Simulation summary

[r2SCAN+D3(BJ)-ATM] Lu₂Hf₂O₇ [C2/m]: wavenumber of the lowest-lying optical phonon at the Brillouin zone centre (negative if imaginary) = 55.51 cm-1, mean high-frequency relative permittivity = 3.502, long-wavelength index of refraction (isotropic average) = 1.871